Co2NiPtGe2Si2 (P4mm, #99) by DFT (PBEsol) -> ρ 9.408 g/cc, average nearest-neighbor distance 2.366 Å
MoCoSiGe (Pmm2) by DFT (PBE) -> ρ 7.986 g/cc, average nearest-neighbor distance 2.505 Å, length of lattice vector a 3.084 Å, lattice parameter b 4.183 Å, c-axis length 12.36 Å, average distance from the Co site to its 14 nearest neighbors 2.738 Å
strontium titanate (P4mm, #99) by DFT (PBE) -> ρ 4.946 g/cc, average nearest-neighbor distance 2.077 Å, length of lattice vector a 3.932 Å, c-axis length 3.984 Å, average distance from the Sr site to its 12 nearest neighbors 2.794 Å; vs measured: SrTiO3 (Pm-3m): density 5.1 g/cm³
BeLa3PS4 (P-43m, #215), biaxially strained by -2% in the (001) plane by DFT (PBEsol) -> ρ 4.410 g/cc, average nearest-neighbor distance 2.430 Å, shortest S–neighbor distance in the first coordination shell 2.073 Å, distance from S to its farthest first-shell neighbor 2.073 Å, out-of-plane strain ε_⊥ for the (001) orientation 2.335 %
Al2AsSb (R3m, #160) by DFT (PBEsol) -> ρ 3.994 g/cc, average nearest-neighbor distance 2.529 Å, length of lattice vector a 4.189 Å, c-axis length 41.14 Å, average distance from the Al site to its 4 nearest neighbors 2.569 Å
Sn2Sb2O7 (P2_1/c, #14) by DFT (PBEsol) -> ρ 4.711 g/cc, average nearest-neighbor distance 1.955 Å, length of lattice vector a 5.537 Å, lattice parameter b 9.824 Å, c-axis length 8.645 Å, β (conventional cell) 117.3 °
LiLa2ZnGa2 (P-6m2, #187) by DFT (PBE) -> ρ 5.612 g/cc, average nearest-neighbor distance 2.870 Å, length of lattice vector a 4.594 Å, c-axis length 7.928 Å, average distance from the Ga site to its 3 nearest neighbors 2.652 Å
AgHgBiS3 (Cc, #9) by r2SCAN meta-GGA -> ρ 7.091 g/cc, average nearest-neighbor distance 2.478 Å, length of lattice vector a 7.172 Å, lattice parameter b 11.74 Å, c-axis length 7.544 Å, β (conventional cell) 115.2 °